DFT results

Compound; Case; Functional; Remark; Result
Al2O3 on (001) germanium; "Ge atom (bonded to 1 N at 1.92 Å and 3 Ge at 2.43 to 2.54 Å; bonded to the added N; 1.9 Å into the Ge from the interface) at a Ge dangling bond (backed by three Ge) with N in place of the Ge (charge 0; 1.1 Å into the Ge from the interface) in a stack"; HSE06 ΔSCF; "atoms' shifts narrowly missed their lab check; one small model of the interface"; core-level Ge 2p binding-energy shift (relative to the same atom without the defect) 0.55 eV
Si0.5Ge0.5 biaxially strained to match the underlying Si(001) substrate; "Ge atom (bonded to 1 Si at 2.41 Å and 2 Ge at 2.46 to 2.53 Å; 2.0 Å from the defect's centre; 2.0 Å into the Si0.5Ge0.5 from the interface) at a Si vacancy (charge -1; spin moment 1 μB; 0.7 Å into the Si0.5Ge0.5 from the interface) in a stack"; PBEsol ΔSCF on HSE06 geometries; "atoms' shifts narrowly missed their lab check; one small model of the interface; the mean of any spin-split line"; core-level Ge 2p binding-energy shift (relative to the mean line inside the Si0.5Ge0.5 without the defect) -0.69 eV
GeO2 on (001) germanium; "Ge atom (bonded to 3 Ge at 2.48 to 2.54 Å; 4.7 Å from the defect's centre; 2.1 Å into the Ge from the interface) at interstitial H (charge -1; 5.0 Å into the Ge from the interface) in a stack"; PBEsol ΔSCF on HSE06 geometries; "atoms' shifts narrowly missed their lab check; one small model of the interface"; "core-level Ge 2p binding-energy shift (relative to the same atom without the defect) -0.71 eV; initial-state part of the Ge 2p shift (relative to the same atom without the defect) -0.73 eV; final-state (screening) part of the Ge 2p shift (relative to the same atom without the defect) 0.02 eV"
diamond-cubic Ge; fluorine-vacancy pair (F_i–V_Ge), at the measured lattice, charge -3, atom: Ge with 4 Ge at 2.47 to 3.07 Å and 1 F at 2.67 Å, 2.0 Å from the defect; r2SCAN ΔSCF; "such values missed their lab check; one k-point can split like atoms by about 0.3 eV"; "core-level Ge 2p binding-energy shift (relative to the perfect crystal) -1.28 eV; initial-state part of the Ge 2p shift (relative to the perfect crystal) -1.25 eV; final-state (screening) part of the Ge 2p shift (relative to the perfect crystal) -0.03 eV"
monoclinic ZrO2; germanium-germanium pair (Ge_Zr–Ge_Zr), charge -2, atom: Ge with 6 O at 1.86 to 2.25 Å, part of the defect; PBEsol ΔSCF on r2SCAN geometries; such values missed their lab check; core-level Ge 2p binding-energy shift (relative to Ge on Zr's site at charge 0) -0.42 eV
corundum (Al2O3); germanium-gallium pair (Ge_Al–Ga_Al), charge +1, atom: Ge with 6 O at 1.86 to 1.95 Å, part of the defect; PBEsol ΔSCF on r2SCAN geometries; such values missed their lab check; core-level Ge 2p binding-energy shift (relative to Ge on Al's site at charge +1) -0.06 eV